Simulation summary

Mn6RuRh (P4/mmm) | r2SCAN | Mn 3d contribution to N(E_F) in states per eV per Mn atom 0.33 | Ru 4d contribution to N(E_F) in states per eV per Ru atom 0.38 | Rh 4d contribution to N(E_F) in states per eV per Rh atom 0.24
full-Heusler YPd2Sb | r2SCAN | Y 4d contribution to N(E_F) in states per eV per Y atom 0.45 | Pd 4d contribution to N(E_F) in states per eV per Pd atom 0.15 | Sb 5s contribution to N(E_F) in states per eV per Sb atom 0.041 | Sb 5p contribution to N(E_F) in states per eV per Sb atom 0.17